1. Mo2 Nb1 Si2 V3 (Pmm2): HISS calculated band gap 0.00 eV
2. C8H12 (C2/c): r2SCAN+D3(BJ) calculated band gap 6.27 eV
3. Ge1 Se4 Ta2 (C2/m): BEEF-vdW calculated band gap 0.00 eV
4. Ga2 Mg1 Te4 (I422), P = 2 GPa: PBEsol calculated band gap 0.00 eV